Relaxed structures from a DFT study of the reaction O-H* + ZrCp(NMe2)3 → O-Zr(C5H5)(NMe2)2* + HNMe2 (first ligand exchange) on Ge(100)-(2×1), with one OH and one H on each dimer, and every OH on the same side of the row

They can include metastable forms and reference structures, such as a clean host or a free molecule. Learned potentials proposed many of the starting structures, and made any amorphous part.

A slab (C9Ge56H40N2O4Zr), relaxed in r2SCAN+rVV10 with the first 32 atoms held:
112
Lattice="11.3135 0 0 0 11.3135 0 0 0 32.5" pbc="T T F"
H 3.678 0.85 6.012
H 9.329 0.845 6
H 4.81 1.982 6.005
H 10.466 1.981 6.005
H 0.845 3.673 6
H 6.507 3.678 6.011
H 1.98 4.81 6.005
H 7.639 4.81 6.005
H 3.673 6.502 6
H 9.335 6.507 6.012
H 4.809 7.638 6.005
H 10.467 7.639 6.005
H 0.85 9.335 6.012
H 6.502 9.33 6
H 1.982 10.467 6.005
H 7.637 10.466 6.005
Ge 2.828 0 6.94
Ge 8.485 0 6.94
Ge 0 2.828 6.94
Ge 5.657 2.828 6.94
Ge 2.828 5.657 6.94
Ge 8.485 5.657 6.94
Ge 0 8.485 6.94
Ge 5.657 8.485 6.94
Ge 1.414 1.414 8.354
Ge 7.071 1.414 8.354
Ge 4.243 4.243 8.354
Ge 9.899 4.243 8.354
Ge 1.414 7.071 8.354
Ge 7.071 7.071 8.354
Ge 4.243 9.899 8.354
Ge 9.899 9.899 8.354
Ge 11.294 0.022 9.76
Ge 8.508 2.804 9.76
Ge 2.804 2.85 9.758
Ge 0.021 5.64 9.759
Ge 5.636 5.679 9.759
Ge 2.842 8.468 9.765
Ge 8.464 8.504 9.76
Ge 5.68 11.293 9.757
Ge 4.244 1.416 11.081
Ge 7.073 4.241 11.085
Ge 9.903 7.075 11.095
Ge 1.411 9.909 11.103
Ge 1.409 4.242 11.248
Ge 4.236 7.066 11.246
Ge 7.071 9.898 11.245
Ge 9.904 1.413 11.253
Ge 5.654 2.831 12.448
Ge 2.847 0.004 12.46
Ge 8.506 5.634 12.452
Ge 11.303 8.497 12.473
Ge 0.008 2.827 12.713
Ge 2.822 5.651 12.705
Ge 5.651 8.482 12.692
Ge 8.487 11.309 12.702
Ge 1.511 1.351 14.007
Ge 6.993 1.483 13.98
Ge 4.302 4.156 14.008
Ge 9.835 4.304 14.032
Ge 7.143 6.985 13.963
Ge 1.336 7.144 14.001
Ge 9.956 9.835 14.043
Ge 4.177 9.965 14.01
Ge 6.198 5.122 15.223
Ge 8.994 7.931 15.246
Ge 0.556 10.79 15.247
Ge 5.166 0.499 15.263
Ge 3.392 2.287 15.301
Ge 7.953 3.325 15.257
Ge 10.799 6.183 15.271
Ge 2.313 8.993 15.262
H 5.605 0.111 16.684
H 8.265 2.93 16.711
H 11.184 5.87 16.724
H 2.676 8.617 16.711
O 0.223 0.022 16.889
O 3.078 2.903 16.945
O 5.85 5.719 16.891
O 8.485 8.365 16.921
H 7.773 7.779 17.208
H 0.463 2.793 17.336
H 5.211 5.147 17.332
H 10.256 3.687 17.418
H 2.696 2.234 17.576
C 11.075 3.282 18.026
H 2.984 10.775 18.061
H 4.226 0.63 18.524
H 0.304 4.13 18.47
H 9.724 9.326 18.635
C 3.275 0.176 18.838
Zr 0.236 0.588 18.769
N 2.248 1.188 19.021
N 10.584 2.364 19.042
H 8.748 3.366 19.305
H 0.965 8.908 19.358
C 10.254 9.836 19.429
H 3.58 2.648 19.77
C 0.289 9.624 19.805
H 3.475 10.922 19.76
C 9.605 3 19.889
C 2.645 2.141 20.047
H 1.873 2.902 20.177
C 9.742 10.875 20.239
H 8.743 11.282 20.182
H 10.032 3.87 20.409
H 9.233 2.306 20.641
C 0.602 10.519 20.859
H 2.813 1.653 21.019
C 10.766 11.293 21.126
H 1.555 10.602 21.361
H 10.69 0.765 21.863

A slab (C9Ge56H40N2O4Zr), relaxed in r2SCAN+rVV10 with the first 32 atoms held:
112
Lattice="11.3135 0 0 0 11.3135 0 0 0 32.5" pbc="T T F"
H 3.678 0.85 6.012
H 9.329 0.845 6
H 4.81 1.982 6.005
H 10.466 1.981 6.005
H 0.845 3.673 6
H 6.507 3.678 6.011
H 1.98 4.81 6.005
H 7.639 4.81 6.005
H 3.673 6.502 6
H 9.335 6.507 6.012
H 4.809 7.638 6.005
H 10.467 7.639 6.005
H 0.85 9.335 6.012
H 6.502 9.33 6
H 1.982 10.467 6.005
H 7.637 10.466 6.005
Ge 2.828 0 6.94
Ge 8.485 0 6.94
Ge 0 2.828 6.94
Ge 5.657 2.828 6.94
Ge 2.828 5.657 6.94
Ge 8.485 5.657 6.94
Ge 0 8.485 6.94
Ge 5.657 8.485 6.94
Ge 1.414 1.414 8.354
Ge 7.071 1.414 8.354
Ge 4.243 4.243 8.354
Ge 9.899 4.243 8.354
Ge 1.414 7.071 8.354
Ge 7.071 7.071 8.354
Ge 4.243 9.899 8.354
Ge 9.899 9.899 8.354
Ge 11.293 0.02 9.758
Ge 8.506 2.807 9.758
Ge 2.808 2.853 9.763
Ge 0.024 5.635 9.76
Ge 5.635 5.676 9.759
Ge 2.848 8.463 9.759
Ge 8.465 8.505 9.761
Ge 5.67 11.3 9.763
Ge 4.242 1.428 11.104
Ge 7.071 4.241 11.088
Ge 9.905 7.069 11.089
Ge 1.414 9.899 11.089
Ge 9.904 1.417 11.244
Ge 4.234 7.061 11.248
Ge 7.063 9.897 11.242
Ge 1.42 4.249 11.257
Ge 8.495 5.646 12.45
Ge 2.823 0.002 12.458
Ge 5.666 2.84 12.478
Ge 0.014 8.471 12.46
Ge 8.483 0 12.684
Ge 0.004 2.833 12.704
Ge 2.832 5.657 12.732
Ge 5.65 8.472 12.69
Ge 1.479 1.347 14.016
Ge 7.02 1.483 14.005
Ge 4.326 4.175 14.049
Ge 9.83 4.312 14.009
Ge 7.131 6.978 13.981
Ge 1.343 7.148 14.043
Ge 9.961 9.825 13.974
Ge 4.163 9.957 13.986
Ge 5.177 0.468 15.24
Ge 3.409 2.236 15.239
Ge 8.999 7.958 15.218
Ge 0.501 10.789 15.24
Ge 7.988 3.331 15.279
Ge 6.228 5.122 15.3
Ge 10.771 6.181 15.273
Ge 2.295 9.043 15.272
H 5.521 0.088 16.69
H 8.372 2.955 16.722
H 11.084 5.82 16.733
H 3.201 6.513 16.663
H 2.666 8.763 16.736
O 3.032 2.634 16.922
H 2.246 5.046 16.874
O 8.592 8.526 16.88
O 0.032 11.274 16.907
O 6.011 5.704 16.967
H 10.656 10.689 17.243
H 7.955 7.928 17.291
H 5.168 5.412 17.421
C 2.718 5.875 17.418
H 0.495 2.778 17.598
H 1.913 6.458 17.887
H 6.032 1.929 18.275
N 3.687 5.388 18.389
H 10.757 3.891 18.499
C 0.16 3.061 18.597
Zr 3.205 3.362 18.718
H 4.574 7.286 18.659
H 10.929 2.201 19.011
C 5.436 2.185 19.139
C 4.131 6.471 19.248
H 4.102 0.415 19.37
N 1.284 3.437 19.441
H 6.17 4.217 19.641
C 4.416 1.39 19.714
H 3.296 6.896 19.824
C 5.505 3.395 19.862
H 4.887 6.12 19.951
C 3.87 2.103 20.81
C 0.842 3.777 20.775
H 0.129 4.613 20.758
C 4.543 3.342 20.9
H 0.337 2.931 21.265
H 3.07 1.763 21.45
H 1.684 4.077 21.403
H 4.35 4.12 21.625
